V<sub>5</sub>GeSi<sub>2</sub> (I4/mcm, No. 140) | r²SCAN | color coordinate L* 77 | CIELAB a* (+ red, − green) 0.00 | CIELAB yellow-blue coordinate b* 3 | chroma (C*<sub>ab</sub>) 3
Ag<sub>3</sub>In (Pmmn, No. 59) | r²SCAN | color coordinate L* 85 | CIELAB a* (+ red, − green) 15 | CIELAB yellow-blue coordinate b* 5 | chroma (C*<sub>ab</sub>) 16
Hf<sub>3</sub>CuAu<sub>2</sub>Al<sub>3</sub> (P-62m, No. 189) | r²SCAN | color coordinate L* 79 | CIELAB a* (+ red, − green) -4 | CIELAB yellow-blue coordinate b* 3 | chroma (C*<sub>ab</sub>) 5
YIrGa<sub>6</sub> (P4/mmm, No. 123) | r²SCAN | color coordinate L* 81 | CIELAB a* (+ red, − green) -1 | CIELAB yellow-blue coordinate b* 3 | chroma (C*<sub>ab</sub>) 4
Y<sub>5</sub>Ni<sub>2</sub>As (I4/mcm, No. 140) | r²SCAN | color coordinate L* 76 | CIELAB a* (+ red, − green) 0.00 | CIELAB yellow-blue coordinate b* 6 | chroma (C*<sub>ab</sub>) 6
Y<sub>2</sub>Pt<sub>4</sub>InGa<sub>3</sub> (P-4m2, No. 115) | r²SCAN | color coordinate L* 76 | CIELAB a* (+ red, − green) 0.00 | CIELAB yellow-blue coordinate b* 13 | chroma (C*<sub>ab</sub>) 13
La2CuSiN (P21/m) | r²SCAN | color coordinate L* 65 | CIELAB a* (+ red, − green) 4 | CIELAB yellow-blue coordinate b* -2 | chroma (C*<sub>ab</sub>) 4
Ti<sub>4</sub>Ru<sub>3</sub>Pt (Pmmm, No. 47) | r²SCAN | color coordinate L* 78 | CIELAB a* (+ red, − green) 1 | CIELAB yellow-blue coordinate b* -4 | chroma (C*<sub>ab</sub>) 4
TaPt<sub>5</sub>Zn<sub>4</sub> (P4/mmm, No. 123) | r²SCAN | color coordinate L* 82 | CIELAB a* (+ red, − green) -1 | CIELAB yellow-blue coordinate b* 6 | chroma (C*<sub>ab</sub>) 6
Mg<sub>5</sub>ZrAu<sub>6</sub> (Immm, No. 71) | r²SCAN | color coordinate L* 89 | CIELAB a* (+ red, − green) -1 | CIELAB yellow-blue coordinate b* 5 | chroma (C*<sub>ab</sub>) 5
Sc<sub>3</sub>IrIn<sub>2</sub> (Cmmm, No. 65) | r²SCAN | color coordinate L* 75 | CIELAB a* (+ red, − green) 1 | CIELAB yellow-blue coordinate b* 1 | chroma (C*<sub>ab</sub>) 1
Zr<sub>2</sub>Fe<sub>3</sub>Ni (P6<sub>3</sub>/mmc, No. 194) | r²SCAN | color coordinate L* 82 | CIELAB a* (+ red, − green) 2 | CIELAB yellow-blue coordinate b* 0.00 | chroma (C*<sub>ab</sub>) 2
Ca2Mg3Rh2 (C2/m) | r²SCAN | color coordinate L* 79 | CIELAB a* (+ red, − green) 2 | CIELAB yellow-blue coordinate b* 4 | chroma (C*<sub>ab</sub>) 5
Yb<sub>5</sub>Ag<sub>3</sub> (I4/mcm, No. 140) | r²SCAN | color coordinate L* 85 | CIELAB a* (+ red, − green) 0.00 | CIELAB yellow-blue coordinate b* 2 | chroma (C*<sub>ab</sub>) 2
Ni<sub>5</sub>GeSb (P4/mmm, No. 123) | r²SCAN | color coordinate L* 80 | CIELAB a* (+ red, − green) -2 | CIELAB yellow-blue coordinate b* 12 | chroma (C*<sub>ab</sub>) 12
Y3PdGa3Ge2 (P-62m) | r²SCAN | color coordinate L* 77 | CIELAB a* (+ red, − green) 2 | CIELAB yellow-blue coordinate b* -3 | chroma (C*<sub>ab</sub>) 4
Rh<sub>2</sub>TaSi (I4/mmm, No. 139) | r²SCAN | color coordinate L* 77 | CIELAB a* (+ red, − green) -1 | CIELAB yellow-blue coordinate b* 1 | chroma (C*<sub>ab</sub>) 1
V<sub>2</sub>Ni<sub>6</sub>Rh (C2/m, No. 12) | r²SCAN | color coordinate L* 87 | CIELAB a* (+ red, − green) -1 | CIELAB yellow-blue coordinate b* 0.00 | chroma (C*<sub>ab</sub>) 1
Eu2Zn2P3 (C2/m) | r²SCAN | color coordinate L* 66 | CIELAB a* (+ red, − green) -1 | CIELAB yellow-blue coordinate b* -4 | chroma (C*<sub>ab</sub>) 4
Ti7As2S2 (Imm2) | r²SCAN | color coordinate L* 78 | CIELAB a* (+ red, − green) 0.00 | CIELAB yellow-blue coordinate b* 2 | chroma (C*<sub>ab</sub>) 2
Sc<sub>4</sub>CoRh<sub>3</sub> (P4/mmm, No. 123) | r²SCAN | color coordinate L* 71 | CIELAB a* (+ red, − green) 5 | CIELAB yellow-blue coordinate b* 7 | chroma (C*<sub>ab</sub>) 9
Y3CSb (P4/mbm) | r²SCAN | color coordinate L* 65 | CIELAB a* (+ red, − green) 5 | CIELAB yellow-blue coordinate b* 4 | chroma (C*<sub>ab</sub>) 6
NbRuAs (P-62m, No. 189) | r²SCAN | color coordinate L* 80 | CIELAB a* (+ red, − green) 0.00 | CIELAB yellow-blue coordinate b* 3 | chroma (C*<sub>ab</sub>) 3
MgPd<sub>3</sub>B (Cc, No. 9) | r²SCAN | color coordinate L* 76 | CIELAB a* (+ red, − green) 2 | CIELAB yellow-blue coordinate b* 2 | chroma (C*<sub>ab</sub>) 3